{"formula": "orthorhombic Pd9Pt2Ge2Te4", "sg": "Fmm2", "xc": "OFR2", "magnetic moment [μB per atom]": 0.00}
{"formula": "corundum-type vanadium(III) oxide", "case": "(11-20)-oriented surface", "xc": "DFT (r2SCAN)", "work function [eV]": 4.30, "measured": "V2O3 (R-3c): work function 4.9 eV (photoemission spectroscopy)"}
{"formula": "Sn2Nb2O7", "sg": "C2/c", "case": "N on O's site", "xc": "the study of a defect (r2SCAN+rVV10, against HSE06's band edges, with one trapped carrier's self-interaction removed)", "defect's formation energy in mid-gap, under the growth that favours it [eV]": 1.90}
{"formula": "cubic Co3Si", "sg": "Fm-3m", "case": "spin-unpolarized", "xc": "DFT (r2SCAN)", "formation energy [eV per atom]": 0.07}
{"formula": "tetragonal ordered Ge0.4Si0.6", "sg": "P4_12_12", "xc": "r2SCAN+rVV10", "volume [Å³ per atom]": 21.3}
{"formula": "triclinic In7Ga8Al16IrO48", "sg": "P1", "xc": "hybrid DFT (HSE06)", "formation energy [eV per atom]": -2.35}
{"formula": "orthorhombic CoTaTe4", "sg": "Pmn2_1", "xc": "r2SCAN+rVV10", "volume [Å³ per atom]": 25.5}
{"formula": "orthorhombic Pd2PtSi", "sg": "Pnma", "xc": "DFT (r2SCAN)", "density [g/cm³]": 12.40, "energy above competing phases [meV/atom]": 9, "cohesive energy [eV/atom]": 5.24, "states at Fermi level [per eV per atom]": 0.22}
{"formula": "tetragonal RbBaCaH3S", "sg": "P4/nmm", "case": "(001)-oriented surface", "xc": "DFT (r2SCAN)", "ionization energy [eV]": 3.87}
{"formula": "orthorhombic TiTc2", "sg": "Cmmm", "xc": "DFT (r2SCAN)", "formation energy [eV per atom]": -0.42}
{"formula": "Hf2Zr7InC8Sb", "sg": "R3m", "xc": "DFT (r2SCAN)", "formation energy [eV per atom]": -0.92}
{"formula": "trigonal PbCu2SiS4", "sg": "P3_121", "xc": "hybrid DFT (HSE06)", "calculated least direct gap [eV]": 2.64, "calculated band gap with spin-orbit coupling [eV]": 1.50, "density [g/cm³]": 4.99, "energy above competing phases [meV/atom]": -14, "measured": "PbCu2SiS4 (α, trigonal): band gap 1.69 eV, density 5.0664 g/cm³ (calculated from X-ray cell)"}
{"formula": "orthorhombic Co2HfSi", "sg": "Cmcm", "xc": "DFT (r2SCAN)", "largest atomic moment [μB]": 1.24, "magnetisation [T]": 0.00, "lead of parallel spins over the best other order [meV per magnetic atom]": -111}
{"formula": "wurtzite-derived BeCN2", "xc": "DFT (r2SCAN)", "density [g/cm³]": 3.32, "energy above competing phases [meV/atom]": 127, "cohesive energy [eV/atom]": 5.72}
{"formula": "NaGe10MoTe8Se4", "sg": "P3m1", "case": "(10-11) surface", "xc": "r2SCAN+rVV10", "surface energy [J/m²]": 0.44}
{"formula": "monoclinic LiCoP2O7", "sg": "P2_1/c", "case": "(100)-oriented surface", "xc": "r2SCAN+U", "adsorption energy of H on an anion [eV]": -1.87}
{"formula": "ErIr2Al3", "sg": "P6/mmm", "case": "elements: metals", "xc": "DFT (r2SCAN)", "energy of the cheapest swap of two unlike atoms [eV]": 1.34}
{"formula": "Ga2HfSe2S2", "sg": "P-3m1", "xc": "DFT (r2SCAN)", "bulk modulus [GPa]": 25}
{"formula": "orthorhombic Zr3As", "sg": "Cmcm", "case": "(112)-oriented surface", "xc": "DFT (r2SCAN)", "surface energy [J/m²]": 1.76}
{"formula": "orthorhombic Mg6GeTe8", "sg": "Imm2", "xc": "r2SCAN+rVV10", "shear modulus [GPa]": 11, "Young's modulus [GPa]": 30}
{"formula": "tetragonal PbSn4O10", "sg": "P4_2/mnm", "xc": "hybrid DFT (HSE06)", "calculated least direct gap [eV]": 2.14}
{"formula": "Ca2Si3O8", "sg": "P21/c", "xc": "hybrid DFT (HSE06)", "calculated band gap [eV]": 5.99}
{"formula": "La31InO32Se8S16", "sg": "Cmm2", "xc": "hybrid DFT (HSE06)", "calculated band gap with spin-orbit coupling [eV]": 3.02}
{"formula": "orthorhombic NdCoGa", "sg": "Pnma", "xc": "DFT (r2SCAN)", "shear modulus [GPa]": 44, "Young's modulus [GPa]": 110}